Computed values

We ran r²SCAN+rVV10 on monoclinic KTl₂OsBr₈ [P2/m] and found that its average Bader volume per K atom is 22.8 Å^3, its average Bader volume per Tl atom is 30.0 Å^3, its average Bader volume per Os atom is 15.2 Å^3 and its average Bader volume per Br atom is 36.4 Å^3.